First-principles data

compound  symmetry  system  theory  remark  result
Au  Fm-3m, no. 225  F_i migration  PBEsol on rescaled r2SCAN geometries  not checked against measurements  migration barrier for diffusion in three dimensions (without zero-point energy) 0.39 eV; migration barrier for diffusion in three dimensions (with zero-point energy from r2SCAN) 0.38 eV
bare Ir(111) substrate  -  ordered monolayer of the sulfonic acid C8H18O3S (R-SO3H → RSO3* + ½ H2, R = octyl), coverage 5.24 molecules nm⁻², 1 per surface cell  BEEF-vdW on rev-vdW-DF2 geometries  not checked against measurements; a thicker slab probably binds a little more strongly  reaction energy per molecule (from the uncoated surface and the gas, negative if favourable) -0.65 eV
the third transition state in the aqueous cleavage of the Ti-O bond of Ti(OSiH3)2(OH)-OSiH3 (a cluster model of a silicate of Ti) by HF2⁻  -  3 further explicit waters, etchant at 1 mol/L, a path on which the metal first binds the new group; at this point: H transfer  ωB97M-V/SMD//B3LYP-D4  -  Ti-O Wiberg bond order (bond to the leaving group) 0.41; intrinsic atomic orbital charge on the central Ti 1.53 e; intrinsic atomic orbital charge on the leaving O -0.94 e
the reaction N2O* → N2* + O* on Rh(111) precovered with 9.9 CO per nm²  -  1.01 nm² cell  RPBE//rev-vdW-DF2  the saddle is mainly another motion than the bond's breaking; the reactant is unbound in this method, so this means little  activation barrier from the adsorbed reactant 1.25 eV
V_O with added N near the a-Al2O3/a-InGaZnO4 interface  -  6.6 Å into the a-InGaZnO4 from interface 2  r2SCAN  one site in one model; includes a wider rearrangement of the stack; its depth differs with its charge; not checked against measurements  binding energy (positive if bound) relative to a free N atom (charge +1 before and after) 2.71 eV
Pca2₁ Hf0.5Zr0.5O2 with 6.25% Mg on cation sites, compensated by vacancies on 3.12% of O sites  -  (111) thin film, +2% epitaxial strain, one Hf15Zr15Mg2O62 SQS supercell, lowest unconstrained path found for ferroelectric switching of 32 f.u.  HSE06 on r2SCAN+rVV10 geometries  not checked against measurements  switching barrier 14.3 meV per formula unit
[Co(NO3)3(H2O)3]- in aqueous media  -  octahedral, quartet, ligand bound by 3 O; ligand, in any protonation state: nitrate  B3LYP-D4/C-PCM with no outer waters  -  O-H bond length of the most positive H 0.971 Å; zero-point energy 321.6 kJ/mol; coordination number of Co 6
diamond-cubic Ge  Fd-3m  Ga on Ge's site next to a vacancy of Ge, at the measured lattice, charge 0, spin 1/2, about Cs symmetry, nucleus: Ga with 3 Ge at 2.42 to 2.43 Å, part of the defect, 3.98 Å from the atom with the most spin  r2SCAN on HSE06 geometries  sensitive to the k-mesh  net spin on the atom (in its Voronoi cell) 0.001 electrons